Calculated properties

PBEsol predicts that tripotassium arsenide (P63/mmc) (remark: doubtful: the gap is so narrow that the bands may be crossed or inverted) has a theoretical smallest direct gap of 0.219 eV.

PBEsol gives HfCu4Zn (F-43m) (remark: doubtful) an electron-phonon coupling constant λ of 0.107 and an electrons' mean free path at 300 K of 22.69 nm.

r2SCAN gives Al2NP (Pmn21) a volume of 14.6 Å³ per atom.

vdW-DF3-opt2 predicts that Hg3ZnTe4 (R3m) has a formation energy of -0.13 eV per atom.

r2SCAN predicts that Rh2PdAl3 (P4/mmm) has a density of 8.020 g/cm³, a mean distance to the nearest neighbour of 2.592 Å, a lattice constant a of 2.942 Å, a lattice constant c of 9.403 Å and a mean distance from the Pd site to its 8 nearest neighbours of 2.651 Å.

vdW-DF gives NbMoSe2Te2 (P3m1) a theoretical band gap of 0.00 eV.

PBEsol gives BeZn3S4 (I-42m) a hole mass (harmonic mean over directions) of 0.419 m_e, a shear modulus (Hill average) of 40.55 GPa, a Young's modulus (Hill average) of 104.8 GPa, an energy relative to the P-43m structure of -7.94 meV/atom and a Poisson's ratio (Hill average) of 0.292.

PET-OMat-S (machine-learned potential) predicts that PtNi2Al3 (P4/mmm) has a formation energy of -0.74 eV per atom.